Computed values

Formula; Space group; Theory; E_f [eV per atom]
HfGeTe3; Pnma, orthorhombic; HSE06+D3; -0.58
Ti3Sc5N8; R-3m, rhombohedral; r2SCAN meta-GGA; -2.10